Calculated properties

PET-OMAD-S+D3(BJ) (machine-learned potential) predicts that the (11-20) surface of ordered AlP0.5As0.5 (space group R3m, no. 160) (4.0 Å film) has a surface energy of 1.00 J/m².
r2SCAN+D3(BJ) gives the (010) surface of ordered NbAs1.5P0.5 (space group Cm, no. 8) (8.3 Å film) a surface energy of 2.05 J/m².
PET-OMAD-S (machine-learned potential) predicts that the (100) surface of Hf3CN2 (space group C2/m) (14.6 Å film) has a surface energy of 3.54 J/m².
EAM (force field) gives the (110) surface of MgAg (space group Pm-3m, no. 221) (9.1 Å film) a surface energy of 0.53 J/m².
PET-OMat-S (machine-learned potential) predicts that the (001) surface of NiS2 (space group Pnma, no. 62) (5.5 Å film) has a surface energy of 0.28 J/m².
PET-OMat-S (machine-learned potential) gives the (010) surface of ordered NbAs0.5P0.5 (space group Imm2, no. 44) (6.8 Å film) a surface energy of 2.31 J/m².
DFT-PBEsol predicts that the (100) surface of Sb2Te3 (space group Immm, no. 71) (6.5 Å film) has a surface energy of 0.28 J/m².
DFT (LDA) predicts that the (11-20) surface of CaZrO3 (space group P3m1, no. 156) (5.3 Å film) has a surface energy of 1.42 J/m².
DFT-PBE predicts that the (001) surface of rock-salt MgS (15.5 Å film) has a surface energy of 0.40 J/m².
DFT-PBE predicts that the (001) surface of FeSi-type RhGe (12.1 Å film) (remark: doubtful: it includes the strain energy of another functional's geometry) has a surface energy of 1.04 J/m².
optB86b-vdW gives the (110) surface of Nb (space group Im-3m, no. 229) (6.9 Å film) a surface energy of 2.42 J/m². Experimentally, Nb (Im-3m) has a mean surface energy of 2.1 J/m² (high temperature, printed temperature unit doubtful).
DFT-PBEsol predicts that the (100) surface of FeCoB2 (space group Pmn21) (9.0 Å film) has a surface energy of 3.41 J/m².
PET-OMat-S (machine-learned potential) predicts that the (100) surface of HfTiSi2 (space group Pmn21) (9.2 Å film) has a surface energy of 1.83 J/m².
DFT-PBEsol gives the (100) surface of ZrNiSi2 (space group Pmn2_1, no. 31) (3.9 Å film) (remark: doubtful: it includes the strain energy of another functional's geometry) a surface energy of 1.74 J/m².
DFT-PBE predicts that the (001) surface of Li4RhH4 (space group I4/m, no. 87) (8.0 Å film) has a surface energy of 0.61 J/m².
SevenNet-l3i5+D3(BJ) (machine-learned potential) predicts that the (001) surface of Ruddlesden-Popper Ba2PbO4 (13.4 Å film) has a surface energy of 0.71 J/m².
DFT (LDA) predicts that the (100) surface of NiCu6 (space group C2/m, no. 12) (4.2 Å film) (remark: doubtful: it includes the strain energy of another functional's geometry) has a surface energy of 2.03 J/m².
DFT (r2SCAN) gives the (010) surface of ordered PbSe0.4Te0.6 (space group C2/m, no. 12) (12.6 Å film) (remark: doubtful: it includes the strain energy of another functional's geometry) a surface energy of 0.21 J/m².
PET-MAD-S 1.6 (machine-learned potential) predicts that the (001) surface of C54 TiSi2 (10.6 Å film) has a surface energy of 1.95 J/m².
r2SCAN+rVV10 gives the (110) surface of B1 BaTe (12.5 Å film) (remark: doubtful: it includes the strain energy of another functional's geometry) a surface energy of 0.66 J/m².
DFT-PBEsol predicts that the (010) surface of Ge2Sb2Te5 (space group Cm, no. 8) (12.0 Å film) has a surface energy of 0.23 J/m².
PW91 predicts that the (100) surface of NbGeSb (space group P4/nmm, no. 129) (9.2 Å film) (remark: doubtful: it includes the strain energy of another functional's geometry) has a surface energy of 1.39 J/m².
EAM (force field) predicts that the (110) surface of fcc Cu (7.6 Å film) has a surface energy of 1.47 J/m². In the lab, Cu (Fm-3m) shows a mean surface energy of 1.67 J/m² (near melting point).
PET-OMat-S (machine-learned potential) gives the (100) surface of ordered ZnS0.6Se0.4 (space group C2, no. 5) (8.6 Å film) a surface energy of 0.72 J/m².
DFT (LDA) gives the (010) surface of baddeleyite (ZrO2) (5.2 Å film) (remark: doubtful: it includes the strain energy of another functional's geometry) a surface energy of 2.55 J/m². In the lab, ZrO2 (monoclinic, P21/c) shows a mean surface energy of 1.9 J/m² (surface enthalpy, derived from experimental data).
PET-MAD-S 1.6 (machine-learned potential) gives the (010) surface of ordered MoAs0.5P0.5 (space group Pmc2_1, no. 26) (12.8 Å film) a surface energy of 2.40 J/m².
PET-MAD-S 1.6 (machine-learned potential) gives the (110) surface of rock-salt InN (space group Fm-3m, no. 225) (6.6 Å film) a surface energy of 1.73 J/m².
MACE-MPA-0 (machine-learned potential) predicts that the (110) surface of SrPd2BiP (space group I4mm, no. 107) (6.6 Å film) has a surface energy of 0.62 J/m².
SevenNet-0+D3(BJ) (machine-learned potential) predicts that the (11-20) surface of Al2O3 (space group R-3, no. 148) (9.6 Å film) has a surface energy of 1.98 J/m². In the lab, Al2O3 (phase not stated) shows a mean surface energy of 0.905 J/m² (polycrystal).
PET-OMAD-S (machine-learned potential) predicts that the (010) surface of ordered HgS0.5Se0.5 (space group Cm, no. 8) (4.3 Å film) has a surface energy of 0.14 J/m².
PET-OMat-S (machine-learned potential) gives the (001) surface of FeSi-type MnSi (6.8 Å film) a surface energy of 2.06 J/m².
AM05 predicts that the (100) surface of CuZnAl4 (space group I422, no. 97) (12.4 Å film) has a surface energy of 1.38 J/m².